DFT results

Within RPBE at r2SCAN's lattice, B on Si's site next to interstitial F in diamond cubic Si (Fd-3m) (charge 0, C1 but nearly Cs symmetry, local vibrational mode: the highest of 4, mainly a stretch of Si-B) is found to have a harmonic mode frequency ω (64-site supercell, Brillouin zone sampled at one point) of 675 1/cm.
Within r2SCAN+rVV10, the band of the bend of OH bonded to Hf and Si (the lower in wavenumber of 2 such; one mode per cell) at the reacting site before the step Hf-O-H* + SiCl4 → Hf-O-SiCl3* + HCl (earlier: HfCl4 binds at O-H and loses Cl as HCl, then H2O replaces the grafted group's Cl with OH, releasing HCl (three times)) on (101) surface of α-cristobalite SiO2 with 4.9 Q³ silanols/nm² (in-plane cell area of 1.6 nm²) (remark: such values missed their lab check in r2SCAN+rVV10; less sure, as it couples to atoms that were held) is found to have a harmonic vibrational wavenumber ν̃ of 521 1/cm.